Computed values

monoclinic ZrO$_{2}$ (P21/c), clamped to the polar phase's (001) plane at -1% biaxial strain, in its own lowest orientation by r2SCAN+rVV10 => mean Bader net atomic charge on zirconium 2.68 e, mean Bader net atomic charge on oxygen -1.34 e